| compound | case | method | remark | result |
|---|---|---|---|---|
| elementary step Co(CO)4* ⟶ Co(CO)3* + CO* on CoSi2(111) (Si termination) precovered with 5.4 CH3/nm² | surface cell area 1.12 nm² | r2SCAN+rVV10//rev-vdW-DF2 | the same calculation in rev-vdW-DF2 missed its lab check on clean surfaces' barriers; the surface itself rearranges; any barrier to entering the layer is left out; only an estimate, as no saddle converged | energy of the activated complex relative to the reactant in the gas phase -1.62 eV |
| *N2H4 → *NH2NH + *H on CO*-precovered Mo(110), 12.5 CO* nm⁻² | surface cell area 1.12 nm² | optB88-vdW//rev-vdW-DF2 | the same calculation in rev-vdW-DF2 missed its lab check on clean surfaces' barriers; any barrier to entering the layer is left out | energy of the activated complex relative to the reactant in the gas phase -0.09 eV |
| the reaction Ru(C2H5)Cp(CO)2* → Ru(C2H5)(CO)2* + (Cp)* on Ru(10-15) precovered with 8.9 CO per nm² | 1.69 nm² cell | r2SCAN+rVV10//rev-vdW-DF2 | the same calculation in rev-vdW-DF2 missed its lab check on clean surfaces' barriers; the barrier may be far too high, as the path may not begin at the reactant's lowest pose; any barrier to entering the layer is left out; DFT didn't follow the whole path | energy of the activated complex relative to the reactant in the gas phase -2.02 eV |
| MoCl5* → MoCl4* + Cl* on Si-terminated tetragonal MoSi2(112) with 4.8 Cl/nm² preadsorbed | surface cell area 1.24 nm² | optB88-vdW//rev-vdW-DF2 | the same calculation in rev-vdW-DF2 missed its lab check on clean surfaces' barriers; the surface itself rearranges; the layer rearranges into a higher form than its reference, and a lower one may exist | energy of the activated complex relative to the reactant in the gas phase -0.82 eV; ΔEa,app (covered − clean), with gas-phase reference states 2.62 eV |